DFT results

According to RPBE, a 2-atom Ru cluster on TiN(111), with a full layer of O in the places of the next N, and H on one O in three (lowest-lying isomer found, unreacted with the support) (remark: the same calculation in r2SCAN+rVV10 missed its lab check; rests on an intact structure that is metastable against reacting with the surface; an idealized termination) has an energy gain per atom on clustering of isolated adatoms (positive if clustering is favorable) of 1.02 eV, a single-atom removal energy, referenced to an isolated adatom on the surface of 2.05 eV, an excess energy per atom relative to the bulk metal of 3.93 eV and an E_bind per atom, free-atom reference (positive = stable) of 2.05 eV.